We ran r2SCAN+rVV10 on Si-substituted perovskite CaTiO₃ (1 Si on Ti sites per 8 formula units) (P1̄ structure at its equilibrium lattice parameters) (remark: not checked against measurements) and found that its average Ca–ligand bond length is 2.473 Å, its minimum bond length around Ca is 2.315 Å, its effective co-ordination number of calcium is 8, its maximum displacement of calcium atoms from their ideal sites is 0.23 Å, its average Ti–ligand bond length is 1.946 Å and its minimum bond length around Ti is 1.921 Å.
We ran r2SCAN+rVV10 on 4H-structured CaHfO₃ (P31c structure at its equilibrium lattice parameters) (remark: not checked against measurements; the 4H hexagonal cell's phonons weren't tested) and found that its average Ca–ligand bond length is 2.364 Å, its effective co-ordination number of calcium is 5.3, its average Hf–ligand bond length is 2.084 Å and its effective co-ordination number of hafnium is 5.9.
We ran r2SCAN+rVV10 on CaTiO₃ crystallized in a perovskite lattice ((110) epitaxial film at a biaxial misfit strain of 0%, P1̄ phase) (remark: not checked against measurements) and found that its average Ca–ligand bond length is 2.464 Å, its minimum bond length around Ca is 2.333 Å, its effective co-ordination number of calcium is 7.7, its maximum displacement of calcium atoms from their ideal sites is 0.22 Å, its average Ti–ligand bond length is 1.953 Å and its minimum bond length around Ti is 1.947 Å.
We ran r2SCAN+rVV10 on wurtzite CaO (P63/mmc structure at its equilibrium lattice parameters) (remark: not checked against measurements; the wurtzite cell's phonons weren't tested) and found that its average Ca–ligand bond length is 2.320 Å and its effective co-ordination number of calcium is 4.9.
When perovskite CaTiO3 with 1 Mg for Ti and 2 Ta for Ti in 8 formula units (lowest arrangement found, stress-free, space group P1) is calculated with r2SCAN+rVV10 (remark: not checked against measurements), the average Ca–ligand bond length is 2.455 Å, the minimum bond length around Ca is 2.278 Å, the effective co-ordination number of calcium is 7.3, the maximum displacement of calcium atoms from their ideal sites is 0.32 Å, the average Ti–ligand bond length is 1.955 Å and the minimum bond length around Ti is 1.844 Å.